We ran r²SCAN+rVV10 with HSE06 band edges on the CdSe (110) [F-43m]/LaAlO3 (110) [Pm-3m] heterojunction and found that its valence offset (film less substrate) is 1.99 eV and its conduction offset (film less substrate) is -1.49 eV. We ran r²SCAN+rVV10 with HSE06 band edges on the RbHoSe2 (10-14) [R-3m]/InS (010) [Pnnm] heterojunction (remark: 4f levels left out) and found that its valence offset (film less substrate) is 1.43 eV and its conduction offset (film less substrate) is 2.11 eV. When the Na2PtO2 (001) [Immm]/GaAs (110) [F-43m] heterojunction is calculated with r²SCAN+rVV10 with HSE06 band edges, the valence offset (film less substrate) is 0.413 eV and the conduction offset (film less substrate) is 2.30 eV. When the CdSe (10-10) [P63mc]/BaB2O4 (11-20) [R3c] heterojunction is calculated with r²SCAN+rVV10 with HSE06 band edges, the valence offset (film less substrate) is 2.59 eV and the conduction offset (film less substrate) is -2.67 eV. We ran r²SCAN+rVV10 with HSE06 band edges on the Rb2P3 (001) [Fmmm]/TeO2 (101) [P41212] heterojunction and found that its valence offset (film less substrate) is 3.59 eV and its conduction offset (film less substrate) is 0.823 eV. We ran r²SCAN+rVV10 with HSE06 band edges on the MgS (100) [Fm-3m]/TlBiS2 (0001) [R-3m] heterojunction and found that its valence offset (film less substrate) is -1.81 eV and its conduction offset (film less substrate) is 1.63 eV. When Pmn21 Cu2ZnSiS4(010) on Fd-3m Ge(111) is calculated with r²SCAN+rVV10 with HSE06 band edges, the valence offset (film less substrate) is -1.24 eV and the conduction offset (film less substrate) is 0.792 eV. When the CuCl (110) [F-43m]/ZnS (110) [F-43m] heterojunction is calculated with r²SCAN+rVV10 with HSE06 band edges, the valence offset (film less substrate) is 0.911 eV and the conduction offset (film less substrate) is -0.130 eV.